Formula & Space group & Case & Method & Computed minimum direct band gap [eV] \\
\hline
RbYF4 & P4/mmm & - & CAM-B3LYP & 11.82 \\
Pb2CdSnSe4 & R3m & +1.6% strain along [0001], no Poisson relaxation & SCAN+rVV10 & 0.685 \\